Computed values

Nb6Mo [C2/m], (100) surface, 15.3 Å film / PBEsol / surface energy γ 2.58 J/m^2
ordered In0.5Al0.5Cl3 [C2] / rVV10 (remark: without LO-TO splitting) / ω_max(Γ) 349 cm^-1
Ir1 Pt2 Zr1 [P4/mmm], Na substituting for Zr, site fraction 1/8 / SG4 (remark: doubtful: it includes the strain energy of another functional's geometry) / energy of substitution 4.29 eV
Zn2VO4 [Imma], Li substituting for Zn (4-fold site), 1 in 8 / r2SCAN / total magnetic moment per cell 3 μ_B / maximum local spin moment 0.730 μ_B
Co2Pt2Ni5 [C2/m], (100) surface, 10.2 Å film / PBEsol / work function 4.64 eV
Mg4Pd2Sn5 [P2/m], neutral Mg vacancy (next to 4 Pd), 33-atom cell / HSE06 / near-Fermi-level density of states (DOS, window half-width ≈ 0.4 eV) 0.326 states/eV per atom
K2MoO2S2 [C2/c], (001) surface, 12.3 Å film / r2SCAN / electron affinity (EA) 3.55 eV
Ga2 Si1 Te1 [I-42d], neutral Ga vacancy, simulation box of 64 atoms / r2SCAN / maximum host-atom displacement 0.736 Å